cubic boron phosphide, Al interstitial (Alᵢ) by DD-RSH-CAM (remark: this charge state isn't settled) -> shortest Al–B bond length, q = 0 1.99 Å